Computed values

the gas-phase ion-pair formation e⁻ + Mo(CO)3(CNMe) → Mo(CO)2(CNMe)⁻ + CO⁺ + e⁻, CNMe: methyl isocyanide by PBE0-D3(BJ)//ωB97X-D3(BJ) (remark: not checked against measurements) -> thermochemical threshold Eth(0 K) 14.93 eV
gas-phase DEA reaction e⁻ + TaO → Ta + O⁻ by CCSD(T)//ωB97X-D3(BJ) (remark: not checked against measurements; some of this molecule's thresholds have a large triples correction; includes a large, rough spin-orbit shift; an atom's spin-orbit lowering may be too small) -> thermochemical threshold Eth(0 K) 6.59 eV